DFT results

According to MVS, CaHgO2 (space group R-3m) (+1.5% uniaxial strain along [11-20]) has a computed band gap of 2.76 eV.
At the HISS+SOC level, As4 Nb1 Ta1 (space group Cm, no. 8) (uniaxial [001] strain of -1.5%) shows a computed band gap of 0.00 eV.
According to HSE06, CaRu2Sb2 (space group I4/mmm) has a computed band gap of 0.00 eV.
According to HISS+SOC, BeCd4S5 (space group I-4) (at 1 GPa) has a computed band gap of 3.10 eV.
At the HSE12s level, Pb2 S3 Sn1 (space group Immm, no. 71) shows a computed band gap of 0.26 eV.
According to r²SCAN+rVV10, Ag2ZnTiS3Te (space group Cm) has a computed band gap of 0.59 eV.
According to evGW0@r²SCAN, Be2 Li1 Na1 Sb2 (space group P-3m1, no. 164) (uniaxial [11-20] strain of +3.6%) has a computed band gap of 1.34 eV.
According to rev-vdW-DF2, I4 K1 Rb2 Tl1 (space group P2/m, no. 10) has a computed band gap of 3.36 eV.
At the WC level, Ba1 Te4 Tl2 (space group Cccm, no. 66) shows a computed band gap of 0.28 eV.
At the HSE06+D3(BJ) level, Cl1 H1 S1 Zr1 (space group R3m, no. 160) (uniaxial [1-100] strain of +1.2%) shows a computed band gap of 2.96 eV.
According to evGW0@r²SCAN, Ruddlesden–Popper NaLaTiO$_{4}$ has a computed band gap of 5.18 eV.
According to HSE06, O1 Se1 Ti1 Zr1 (space group P-6m2, no. 187) has a computed band gap of 0.00 eV.
According to PBEsol, Ni2 Si2 Y1 (space group I4/mmm, no. 139) (biaxial ε$_{∥}$ = -2%, (110) plane) has a computed band gap of 0.00 eV.
At the HSE06 level, Al1 Nb1 O6 Pb2 (space group Pmm2, no. 25) shows a computed band gap of 2.83 eV.
At the SCAN0 level, bct silicon (space group I4/mmm, no. 139) (uniaxial [001] strain of +1.5%, laterally clamped) shows a computed band gap of 1.53 eV. When unstrained Si (diamond structure, Fd-3m) is measured, the band gap is 1.12 eV.
At the HSEsol+SOC level, As1 La6 P3 Se2 (space group C2, no. 5) shows a computed band gap of 0.00 eV.